First-principles data

We ran r2SCAN+rVV10 on Sr2AgUS5 [Cmc21] and found that its me* along a is 6.4 m0 and its electron effective mass along the c axis is 7.5 m0. We ran r2SCAN+U+rVV10 on NiPt(NH3)4(C2O4)2·4H2O [I222] and found that its me* along a is 13 m0 and its electron effective mass along the b axis is 23 m0. When Mg3SnBr8 [R-3m] is calculated with r2SCAN+rVV10, the electron effective mass in the ab plane is 0.42 m0 and the electron effective mass along the c axis is 40 m0. When Cs2CO3 [P21/c] is calculated with r²SCAN, the effective mass of electrons at an angle of 5° to [10−1] is 0.53 m0, the effective mass of electrons at an angle of 13° to [101] is 0.59 m0 and the electron effective mass along the b axis is 0.61 m0. We ran r²SCAN on MgPt3O6 [Cmmm] and found that its electron effective mass along the c axis is 1.2 m0, its me* along a is 3.2 m0 and its electron effective mass along the b axis is 4.0 m0. When Nb2FePdSn2 [I-42d] is calculated with r²SCAN, the electron effective mass in the ab plane is 0.94 m0 and the electron effective mass along the c axis is 1.4 m0. When MgZn2WN4 [I-42m] is calculated with r²SCAN, the electron effective mass in the ab plane is 1.1 m0 and the electron effective mass along the c axis is 0.42 m0. We ran r2SCAN+rVV10 on AgBi2CuSe4 [Pmn21] and found that its me* along a is 0.37 m0, its electron effective mass along the b axis is 0.87 m0 and its electron effective mass along the c axis is 2.0 m0.